Within r²SCAN, Mn4NbTiSb2 (P4/mmm) is found to have a formation energy from the elements of -0.14 eV per atom. the (110) Mo2Nb2O11 surface (Cm) was studied in r²SCAN, where its surface formation energy equals 0.75 J/m2. Fe4MnKO8 (P21/c) was studied in r2SCAN+U, where its maximum local moment m_max equals 3.62 Bohr magnetons and its net magnetization equals 0.00 T. AuCuNiSe (Immm) was studied in r2SCAN+rVV10, where its maximum local moment m_max equals 1.12 Bohr magnetons, its net magnetization equals 0.00 T and its magnitude of the spin polarisation of the Fermi-level density of states equals 0.00 %. Zn2SiO4-III (Pnma) was studied in PBEsol, where its incompressibility equals 83 GPa. the (21-31) epsilon-Fe2N surface was studied in r²SCAN, where its workfunction equals 4.06 eV. CsNa7S20 (P21/c) was studied in HSE06, where its net magnetization equals 0.00 μB per atom. Within r²SCAN, FeTaSi (Pnma) (spin polarization neglected) is found to have a formation energy from the elements of -0.48 eV per atom.